Simulation summary

At the transition-state theory on RPBE with r²SCAN+rVV10's prefactor level, the In monomer at an A step (square microfacet) on Re(0001) (remark: the same calculation in r2SCAN+rVV10 missed its lab check on barriers) shows a rate per path of hopping along the step's foot (25 °C) of 8.2e+07 s⁻¹, a rate per path of hopping along the step's foot (100 °C) of 6.5e+08 s⁻¹, a rate per path of hopping along the step's foot (250 °C) of 6.9e+09 s⁻¹ and a rate per path of hopping along the step's foot (400 °C) of 2.6e+10 s⁻¹.
According to transition-state theory on RPBE with PBEsol's prefactor, a lone Zn adatom on stepped Rh(111) at the B step (triangular microfacet) (remark: the same calculation in r2SCAN+rVV10 missed its lab check on barriers) has a rate per path of hopping along the step's foot (25 °C) of 3.5e+07 s⁻¹, a rate per path of hopping along the step's foot (100 °C) of 3.2e+08 s⁻¹, a rate per path of hopping along the step's foot (250 °C) of 4e+09 s⁻¹ and a rate per path of hopping along the step's foot (400 °C) of 1.6e+10 s⁻¹.